r2SCAN (VASP) predicts that La on Ag's site at the intrinsic stacking fault on (111) in cubic Ag (Fm-3m) (remark: not checked against measurements) has a segregation energy at the site closest to the fault plane (negative = bound) of -0.038 eV.